Calculations on the (112̄0) surface of BaAgBi intermetallic (space group P6₃/mmc, no. 194) (9.8 Å thick layer) with DFT (r2SCAN) yield a calculated Eg of 0.60 eV. With DFT (PBE), we obtain for the indium copper oxide InCu₃O₂ (space group P2, no. 3) a shortest interatomic distance of 1.831 angstrom. Calculations on an ultrathin sheet of rucklidgeite (Bi₂PbTe₄) (N = 2 layers) with r²SCAN+rVV10 yield a conduction band minimum below the vacuum level of 4.37 eV. With DFT (PBEsol), we obtain for LiMg7 (space group P-6m2) a ΔEf of -0.02 eV/atom. Calculations on the lithium silver copper chloride LiAg₂Cu₂Cl₅ (space group Cm, no. 8) with DFT (PBEsol) yield a ρ of 4.182 g cm⁻³, a mean NN distance of 2.353 angstrom, an a of 13.22 angstrom, a length of lattice vector b of 4.008 angstrom, a c-axis length of 9.120 angstrom and a conventional unit cell angle β of 120.0 degrees. Calculations on tellurium on the chlorine site (Te(Cl)) in Rb₂ClI (space group P4/mmm, no. 123) (1 in every 8 substituted) with DFT (r2SCAN) yield a cell spin magnetic moment of 1 Bohr magnetons and a largest on-site spin moment of 0.419 Bohr magnetons. With PBE+D3(BJ), we obtain for a sheet of α-SnO (space group P4/nmm) (1 layer) a mean NN distance of 2.249 angstrom, an out-of-plane distance between the outermost atoms of 2.374 angstrom and an a of 3.820 angstrom. Calculations on Sn₃S₂Se₄ (space group C2/m, no. 12) with PBE+D3(BJ) yield a ΔEf of -0.42 eV/atom. With DFT (PBEsol), we obtain for a neutral lead antisite on the sulfur site (Pb(S)) in CdPb₃SSe₃ (space group R3m, no. 160) (32 atoms per supercell, pure elements as reference) a formation energy E_f of 3.00 eV. With DFT (PBE), we obtain for tin on the zinc site (Sn(Zn)) in magnesium zinc oxide MgZnO₂ (space group P4̄m2, no. 115) (1 in every 8 substituted) a substitution energy E_sub of 1.63 eV. With PET-OMat-S (machine-learned potential), we obtain for the (100) surface of gallium aluminum nitride GaAlN₂ (space group Pmn2₁, no. 31) (7.9 Å thick layer) a surface energy per unit area of 1.96 J m-2. With rSCAN, we obtain for Cd₂STe(112̄0) surface (space group R3m, no. 160) (8.9 Å thick layer) a calculated Eg of 1.71 eV. With PET-OMat-S (machine-learned potential), we obtain for magnesium on the aluminum site (Mg(Al)) (site 1 of 2) in gallium aluminum nitride GaAl₅N₆ (space group P31m, no. 157) (1 in every 15 substituted) a substitution energy E_sub of 2.54 eV. Calculations on a sheet of BiSbTe3 with MACE-MPA-0+D3(BJ) (machine-learned potential) yield an average in-plane Young's modulus Y2D of 45.01 N/m. With revPBE, we obtain for an ultrathin sheet of niobium molybdenum sulfide NbMoS₄ (space group Cm, no. 8) (N = 2 layers) a density of states N(E) averaged over approximately EF ± 0.2 eV of 0.520 states/eV per atom. With DFT (PBEsol), we obtain for a neutral aluminum monovacancy (V(Al)) (next to 4 As) in Ga₂Al₃P₃As₂ (space group Cm, no. 8) (periodic cell with 30 atoms) (remark: doubtful) a cell spin magnetic moment of 0.237 Bohr magnetons and a largest on-site spin moment of 0.033 Bohr magnetons. Calculations on zirconium on the hafnium site (Zr(Hf)) in HfMo₂ intermetallic (space group Fd3̄m, no. 227) (1 in every 8 substituted) with PET-OMat-S (machine-learned potential) yield a substitution energy E_sub of 0.08 eV. Calculations on Pb₅S₃SeTe(112̄0) surface (space group R3m, no. 160) (6.4 Å thick layer) with DFT (PBEsol) yield a conduction band minimum below the vacuum level of 3.99 eV. Calculations on lithium on the silver site (Li(Ag)) in AgCuIn₄ intermetallic (space group I422, no. 97) (1 in every 4 substituted) with DFT (PBE) yield an a of 6.746 angstrom, a c-axis length of 5.723 angstrom, an average nearest-neighbor distance at the 10-coordinate dopant site of 2.858 angstrom and a relative change in volume per atom of -0.910 %. Calculations on the (110) surface of molybdenum cobalt silicide MoCoSi (space group F4̄3m, no. 216) (5.8 Å thick layer) with DFT (PBEsol) yield a mean NN distance of 2.312 angstrom, a separation of the film's two opposite outermost atomic planes of 4.028 angstrom and a shortest interatomic distance of 2.242 angstrom. Calculations on gallium on the tin site (Ga(Sn)) (next to 1 C) in Sn₂CGe (space group Cm, no. 8) (1 in every 18 substituted) with revPBE+D3(BJ) (remark: doubtful: it includes the strain energy of another functional's geometry) yield a substitution energy E_sub of -0.71 eV. Calculations on the (010) surface of SrCaSn intermetallic (space group Pnma, no. 62) (10.3 Å thick layer) with DFT (PBEsol) yield a conduction band minimum below the vacuum level of 2.78 eV. Calculations on beta-Si₃N₄(0001) surface (7.3 Å thick layer) with DFT (r2SCAN) yield a calculated direct band gap of 2.318 eV. Experimentally, bulk Si3N4 (c (cubic), Fd-3m) has a band gap of 4.8 eV. With DFT (PBE), we obtain for gallium on the platinum site (Ga(Pt)) in SrPt₂ intermetallic (space group Fd3̄m, no. 227) (1 in every 16 substituted) a substitution energy E_sub of 0.02 eV. With DFT (PBE), we obtain for iron on the tin site (Fe(Sn)) (next to 5 S and 1 Se) in Sn₂S₃Se (space group Ima2, no. 46) (1 in every 8 substituted) a substitution energy E_sub of 0.68 eV. With DFT-LDA, we obtain for MnRu₃ intermetallic (space group P6₃/mmc, no. 194) a density of states N(E) averaged over approximately EF ± 0.4 eV of 0.911 states/eV per atom. With DFT (PBE), we obtain for SiO₂(110) surface (space group I4̄, no. 82) (12.5 Å thick layer) an ionization energy of 8.09 eV. In experiments on SiO2 (amorphous), the ionisation energy is 9.4 eV. With DFT (PBEsol), we obtain for SnSiGe₂(112̄0) surface (space group R3m, no. 160) (hydrogen-terminated film, 4.1 Å thick) an ionization energy of 4.94 eV. With PET-OMat-S (machine-learned potential), we obtain for W₃SiC₄ (space group P4̄3m, no. 215) a Voigt–Reuss–Hill shear modulus of 44.89 GPa, a polycrystalline Young's modulus (Hill) of 126.6 GPa, a maximum zone-centre phonon frequency ω_max of the modelled cell of 726.2 1/cm, a ΔE_mix vs. F4̄3m SiC and F4̄3m WC of 169.9 meV per atom, a Poisson's ratio (Voigt–Reuss–Hill average) of 0.410 and a vL (polycrystal) of 5.305 km s⁻¹. With HSEsol, we obtain for the (110) surface of hafnium titanium oxide HfTiO₄ (space group I4₁md, no. 109) (7.1 Å thick layer) a calculated Eg of 4.18 eV. As measured, HfTiO4 (orthorhombic, Pbcn) has an optical gap of 3.42 eV (film, as deposited, indirect allowed transition, XPS Hf:Ti 0.48:0.52, optical absorption). With DFT (PBEsol), we obtain for a neutral boron antisite on the phosphorus site (B(P)) in AlBNP (space group P3m1, no. 156) ((0001) biaxial strain ε = -1% (indexed on the ordered crystal's axes), 36 atoms per cell) (remark: doubtful) a cell spin magnetic moment of 0.218 Bohr magnetons and a largest on-site spin moment of 0.026 Bohr magnetons. With DFT (PBE), we obtain for the (100) surface of Sr₃Hg₂ intermetallic (space group P4/mbm, no. 127) (13.7 Å thick layer) a workfunction of 2.78 eV.